DFT results

| Compound | Space group | Theory | Theoretical excess of the optical onset over the energy gap [eV] | E_onset (direct absorption, α = 10/μm) [eV] | Direct optical absorption coefficient α at λ = 589 nm [per μm] | Ideal solar cell efficiency for a 0.5 μm thick absorber with direct absorption only [%] |
|---|---|---|---|---|---|---|
| AcZnPa2N5 | I4/mcm | r2SCAN shifted to the HSE06 gap | 0.38 | 2.53 | 1.9 | 20.2 |
| rhombohedral TiV3(PO4)6 | R3, #146 | r2SCAN+U shifted to the HSE06 gap | 0.01 | 3.29 | 5.9 | 14.1 |